Calculated properties

formula	space group	case	method	electron affinity [eV]
orthorhombic zinc germanium nitride (100) surface	No. 33	8.2 Å thick film	LDA	4.72
AlGaP2 (11-20) surface	No. 156	3.8 Å thick film	HSE06@PBE	3.51
diamond-cubic germanium (001) surface	-	H-passivated thin film, t = 8.5 Å	r2SCAN+rVV10	3.41
CdSiCTe	R3m	(11-20) surface, 3.9 Å film	r²SCAN	3.89